Simulation summary

Hf2ZrGeO8 [C222] by r²SCAN → minimum optical phonon frequency ω_min at the Γ point (imaginary modes negative) 108.8 cm^-1, ⟨ε_∞⟩ 3.985, orientationally averaged refractive index in the long-wavelength limit 1.996
Lu4Te3SeS3 [C2] by HSE06 (remark: doubtful: it includes the strain energy of another functional's geometry) → formation energy -1.79 eV atom⁻¹